Calculated properties

Task: estimate the PBEsol + dilute-defect thermodynamics result for the Al self-interstitial in ZrAl (#63) (remark: not checked against measurements).
Answer: effective defect formation energy in the stoichiometric compound at low temperature 2.57 eV

Task: estimate the DFT (r2SCAN) result for an O atom (neighbours Ga at 1.82 Å (which has 4 O), Ga at 1.90 Å (3 O), In at 2.14 Å (4 O); 2.92 Å from the defect) at an O vacancy (charge +1; the missing O was bonded to 3 Ga; nearest metals Ga at 1.9 Å, Ga at 2.1 Å, Ga at 2.3 Å, Ga at 3.3 Å and In at 3.4 Å) in amorphous In-Ga oxide (In:Ga = 1:1) (remark: not checked against measurements; a learned potential made the glass; the structure isn't a minimum in HSE06; it may ionize in a larger cell; this form is never the stable one in HSE06).
Answer: ¹⁷O isotropic hyperfine coupling constant -70.0 MHz, smallest-magnitude ¹⁷O A-tensor principal component -62.1 MHz, principal ¹⁷O HFCC (middle in magnitude) -62.3 MHz and principal ¹⁷O hyperfine coupling constant of largest magnitude -85.7 MHz

Q: What does scalar-relativistic PBE0 give for the xenon–lanthanum neutral-atom pair in isolation (lowest electronic state found, head-on collision, by centre-of-mass energy) (remark: not checked against measurements)?
A: The distance of closest approach r0 at E = 1 eV is 2.708 Å, the distance of closest approach r0 at E = 3 eV is 2.419 Å, the distance of closest approach r0 at E = 10 eV is 2.069 Å, the distance of closest approach r0 at E = 30 eV is 1.738 Å, the distance of closest approach r0 at E = 100 eV is 1.367 Å and the distance of closest approach r0 at E = 300 eV is 1.038 Å.

Task: estimate the ωB97M-V/SMD//B3LYP-D4 with no outer waters result for the ligand exchange reaction [Pb(H2O)6]²⁺ + NH3 → [Pb(NH3)(H2O)5]²⁺ + H2O in water (remark: this method missed its lab check; the method's mean absolute error on like measurements is 8.1 log units).
Answer: base-10 logarithm of the binding constant K at 25 °C 3.5 and standard Gibbs energy of reaction (ΔrG°) at 25 °C -19.9 kJ/mol

Task: estimate the r²SCAN molecular dynamics result for one impact of a neutral 4 eV Xe atom on pristine Pt(111) (incident at 45° from the normal, on a line that passes 1.61 Å from Pt at the top and 1.20 Å from Pt at the top, slab at 0 K) (remark: one trajectory, not a mean).
Answer: final KE of the retained atoms (t = 527 fs) 0.49 eV, ΔE_pot(t_end = 527 fs) 0.47 eV and energy dissipated by the damping representing the surrounding solid by the end of the 527 fs run 0.45 eV

Q: What does r²SCAN+rVV10 give for a 4-atom Ag cluster on bare NiAl(110) (lowest heaped or upright form)?
A: The shortest Ag-Ag distance in the cluster is 2.71 Å, the d_min(Ni_surf) is 2.58 Å, the qB(cluster) is -0.64 e, the net Hirshfeld spin moment of the cluster is 0.0 μB and the cluster/support interaction energy with the isolated cluster kept at its adsorbed geometry (positive for attraction) is 7.01 eV.

Task: estimate the DFT (r2SCAN) result for a vacancy of Si next to a vacancy of Si in diamond cubic Si (Fd-3m) (in its lowest form at each charge) (remark: the spin is unsure).
Answer: algebraically smallest eigenvalue of Pij, the elastic dipole tensor, in the -1 charge state with EF at the valence-band edge (positive if the crystal expands) -26.5 eV, P2 (principal elastic dipole components ordered P1 ≤ P2 ≤ P3, positive = expansive), q = -1, EF = E_VBM -12.0 eV and maximum eigenvalue of the elastic dipole tensor Pij for q = -1 and EF = E_VBM (positive = expansive) -7.7 eV

Q: What does ωB97X-D3(BJ) give for the gas-phase ligand exchange Ir(acac)(cod) + Si2H6 → IrH(cod) + CH3C(O)CHC(CH3)OSiH2SiH3 (acac: acetylacetonate, cod: 1,5-cyclooctadiene)?
A: The entropy change at 298 K and 1 bar from the separated reactants to the singlet activated complex of step 1 of 2 is -176.9 J/(mol K) and the vibrational zero-point term in H(TS) − H(separated reactants) for elementary step 1 of 2 along the singlet route is 6.0 kJ/mol.